First-principles data

crystal  case  method  result
protonolysis reaction TaBr5(g) + CH3OH(g) → Ta(CH3O)Br4(g) + HBr(g)  -  ωB97X-D3(BJ)  Ta-Br distance (reacting bond in the first reactant) 2.46 Å; Ta-Br Mayer bond order (reacting bond in the first reactant) 1.15; Hirshfeld charge on the Ta in the first reactant 0.48 e; H-O distance (reacting bond in the second reactant) 0.96 Å; H-O Mayer bond order (reacting bond in the second reactant) 0.98
TS of the protolysis TaBr5(g) + HCOOH(g) → Ta(HCOO)Br4(g) + HBr(g)  singlet path  ωB97X-D3(BJ)  Ta-Br distance (breaking bond) 2.90 Å; Ta-Br Mayer bond order (breaking bond) 0.38; H-O distance (breaking bond) 3.88 Å; H-O Mayer bond order (breaking bond) 0.00; Ta-O distance (forming bond) 1.90 Å; Ta-O Mayer bond order (forming bond) 1.06
the gas-phase silylation TaBr5 + SiHCl3 → Ta(SiCl3)Br4 + HBr  -  ωB97X-D3(BJ)  Ta-Br distance (reacting bond in the first reactant) 2.46 Å; Ta-Br Mayer bond order (reacting bond in the first reactant) 1.15; Hirshfeld charge on the Ta in the first reactant 0.48 e; H-Si distance (reacting bond in the second reactant) 1.47 Å; H-Si Mayer bond order (reacting bond in the second reactant) 0.94